First-principles data

Crystal	Space group	Case	Theory	Remark	Result
intermediate formed during Al–O scission of the Al2O3 model cluster AlF2(H2O)-OAl(OH)2(H2O) by aqueous HCl	-	3 further explicit waters, etchant at 1 mol/L, its parts already together, a path on which the metal first binds the new group; at this point: with the bond whole and a new group other than water on the metal	ωB97M-V/SMD//B3LYP-D4	-	Wiberg bond index of the newly formed Al–Cl bond 0.63
α-cristobalite SiO2(101) surface with 4.9 single silanol groups per nm²	-	band of the Si-O stretch of O bonded to In and Si (one mode per cell) at the reacting site after the step O-SiMe3* + InMe3 → O-InMe2* + SiMe4 (earlier: SiMe3(NMe2) binds at O-H and loses NMe2 as HNMe2), cell covering 1.6 square nanometres	PBEsol	not checked against measurements; another conformer than in r2SCAN+rVV10; the product may have lower forms	IIR per cell (E ⊥ surface) 160 km/mol
AlAs	-	silicon–oxygen complex (Si_Al–O_As), lowest formation energy configuration for each q	r²SCAN	the pair may not be bound; not checked against measurements	lowest principal value of the force dipole tensor at defect charge q = +2, Fermi level at the top of the valence band (positive when it dilates the crystal) -10.8 eV; intermediate principal double-force moment of the defect (elastic dipole, positive = expansive), charge +2, Fermi level at the top of the valence band 0.0 eV; largest elastic dipole eigenvalue at charge +2, Fermi energy at the valence-band maximum (positive if the lattice expands) 0.9 eV
clean β-Ga2O3(010)	-	reaction GaCl3(CH3CN)2* + 3 H* (on O) → Ga vacancy holding 3 H + GaCl3(CH3CN)2(g) at a top Ga atom (originally bonded to 3 O), simulation cell with a 1.37 nm² cross-section parallel to the surface	RPBE//r2SCAN+rVV10	not checked against measurements; a state may be metastable; the surface is metastable, as it has a lower form	desorption energy of the volatile etch product 0.75 eV
Pd at the coincidence interface of Ir(111) with Ti-terminated TiN(111)	-	one solute atom per 1.02 nm², matched at 16:13 surface cells, rotated by 13.9°, TiN strained by 0.8% and 0.8%	r²SCAN	not checked against measurements; an idealized interface, with no sites tried inside the TiN; the conductor would break within itself first	surface segregation energy, substitutional solute in bulk Ir to the Ir fracture surface, negative if bound -0.56 eV
α-Al2O3	R-3c, rhombohedral	rhenium-on-aluminum substitution, lowest formation energy configuration for each q	r²SCAN	not checked against measurements	ΔV_rel (q = -1, EF = EV) 10.2 Å^3; relaxation volume in charge state -1 with the Fermi level at the conduction band minimum 2.3 Å^3
Sn-doped GaSb (F-43m, 6.25% of Ga sites substituted, 1.1×10²¹ cm⁻³)	-	ordered neutral dopants, r2SCAN+rVV10 lattice parameters of the pristine host, spin-orbit coupling neglected	LAK on r2SCAN geometries	the same calculation in HSE06 missed its lab check	calculated change in Eg with doping (host-like valence edge to host-like conduction edge) -0.031 eV
gas-phase dissociation LaCp2(SiH3)⁺ (rearranged) → LaCp(SiH3) + Cp⁺	-	-	ωB97M-V//ωB97X-D3(BJ)	not checked against measurements	dissociation energy at 0 K 6.10 eV
Si (Fd-3m) with Mg on 0.781% of the Si sites (3.9×10²⁰ cm⁻³)	-	periodic array of neutral dopants, at the undoped r2SCAN lattice, no spin-orbit coupling	TASK on r2SCAN geometries	not checked against measurements; its carriers are neither clearly free nor bound; the valence band edge is ill-defined	calculated average energy above Ev of the dopant-induced gap band in the minority-spin channel 0.32 eV; calculated lower edge of the spin-down (minority) in-gap impurity band relative to EV 0.20 eV; calculated minority-spin in-gap impurity band maximum above the valence band edge 0.45 eV; occupied fraction of the minority-spin impurity band in the gap 6 %; Mg character of the minority-spin in-gap impurity band 5 %; percentage of the dopant-induced minority-spin band in the gap residing on the atoms next to magnesium 35 %
4H-SiC(000-1), with one H on each top C atom, after adsorbing 1.0 O per nm²	-	reaction 1/2 O2(g) → O(surface), 0.98 nm² cell	HSE06//r2SCAN+rVV10	r2SCAN+rVV10 missed its lab check on metals; a rebuilt layer, which a real surface needn't reach; on the hexagonally stacked one of this polytype's two terraces	ΔEr averaged over coverage from 0 to this value -1.56 eV
monoclinic HfO2	P21/c, monoclinic	zirconium–lutetium complex (Zr_Hf–Lu_Hf), charge 0, spin 1/2, about C1 symmetry, nucleus: Lu with 7 O at 2.14 to 2.33 Å, part of the defect, 2.25 Å from the atom with the most spin	HSE06	the isotropic part lacks core polarization	¹⁷⁵Lu hyperfine tensor principal value of least absolute size -30.7 MHz; principal ¹⁷⁵Lu hyperfine value (middle in size) -32.1 MHz; principal ¹⁷⁵Lu hyperfine value (largest in size) -34.6 MHz
Zr-site co-substituted SrZrO3 perovskite (1 In + 1 Nb, 8-f.u. cell)	-	lowest-energy configuration found, zero stress, space group P-1, pseudocubic axes with a ≤ b ≤ c	PBEsol on r2SCAN+rVV10 geometries	not checked against measurements	mean Born dynamical charge of strontium in the a direction 2.46 e; average Sr Born charge Z* parallel to b 2.51 e; mean Born effective charge Z*cc of Sr 2.55 e; mean Born dynamical charge of zirconium in the a direction 5.94 e; average Zr Born charge Z* parallel to b 5.92 e; mean Born effective charge Z*cc of Zr 5.92 e
amorphous 3:1:1 indium-gallium-zinc oxide	-	O atom (of a hydroxyl; neighbours Zn at 2.02 Å (which has 4 O), In at 2.19 Å (6 O), In at 2.35 Å (6 O); H at 0.990 Å; 0.99 Å from the defect) at interstitial H (charge +1; as a hydroxyl; nearest metals Zn at 2.3 Å, In at 2.6 Å, In at 2.6 Å, In at 2.6 Å and In at 3.0 Å)	HSE06 on r2SCAN geometries	such values missed their lab check; a learned potential made the glass; the structure isn't a minimum in HSE06; includes a lasting rearrangement of the glass; the sign means little, as η is near 1	oxygen-17 quadrupolar coupling C_Q 4.72 MHz; η (EFG) 0.95
initially clean Al(110) with 26.7 F atoms added per nm²	-	recoil ejection of F from the surface, outermost F atom with 2 F-Al bonds to the surface, recoil along the outward surface normal, 0.90 nm² cell, 0 K	r2SCAN+rVV10 on r2SCAN geometries	the same calculation in r2SCAN missed its lab check on differences between elements' cohesive energies	energy cost of removing a neutral fluorine atom with all atomic positions fixed 7.96 eV
polar o-HfO2 with 6.25% of the cations replaced by Nd and 1.56% of the O sites left vacant as compensation	-	(001) film, 0% biaxial strain, Hf30Nd2O63 SQS cell, homogeneous polarization switching with polar and spacer layers interchanged	r2SCAN+rVV10	not checked against measurements	barrier height for polarization switching 55.1 meV per formula unit; energy of the switched state relative to the initial state, with the dopant sites unchanged 25.3 meV per formula unit; c-axis spontaneous polarization, half the polarization change on switching 48.3 μC/cm²
clean Ge(100)-p(2×2) with buckled dimers	-	C atom (bonded to 2 H and C, and to Ge of the surface; one of 2 alike) of intact adsorbed C2H4, surface coverage 0.78 nm⁻²	r2SCAN ΔSCF on r2SCAN+rVV10 geometries	-	C 1s core-level binding energy (CLBE, from the surface's pre-adsorption vacuum level, aligned to one measured peak) 288.55 eV